{"compound": "alpha-titanium trichloride", "system": "freestanding sheet, 2L", "method": "r²SCAN+D3(BJ)", "mean distance to the nearest neighbour [Å]": 2.417, "height between the outermost atoms [Å]": 8.630, "mean spacing of the layers [Å]": 5.851}